DFT results

With DD-r2SCANH with spin-orbit coupling, we obtain for chalcopyrite CuAlS2 [I-42d] an excess of the least direct gap over the band gap by DD-r2SCANH of 0.00 eV.

With DD-r2SCANH, we obtain for wurtzite-derived Mg2PN3 an excess of the least direct gap over the band gap by DD-r2SCANH of 0.73 eV.